Calculated properties

## triclinic C10H8Br2I2N2Pd (P-1)
DFT (LDA) results
remark: doubtful: it includes the strain energy of another functional's geometry
formation energy: -0.11 eV/atom

## monoclinic HfZr2Pt2NiAl3 (Cm)
hybrid DFT (HSE06) results
remark: doubtful: it includes the strain energy of another functional's geometry
formation energy: -1.05 eV/atom

## rhombohedral rubidium bismuth sulfide RbBiS2 (R3m)
RPA@r²SCAN results
remark: doubtful: it includes the strain energy of another functional's geometry
formation energy: -0.95 eV/atom

## monoclinic Cu3Rh2PtNi2 intermetallic (Cm)
hybrid DFT (HSE06) results
remark: doubtful: it includes the strain energy of another functional's geometry
formation energy: -0.08 eV/atom

## orthorhombic PtCu intermetallic (Pmmn)
PET-OMAD-S (machine-learned potential) results
formation energy: -0.10 eV/atom

## Ta5Ti3 (P4/mmm)
RPA@r²SCAN results
formation energy: 0.11 eV/atom

## Pt2SSeTe2 (R3m)
DFT (LDA) results
formation energy: -0.08 eV/atom

## tetragonal ruthenium nickel silicide RuNiSi (P4/nmm)
rMS-RPBEl results
formation energy: -0.41 eV/atom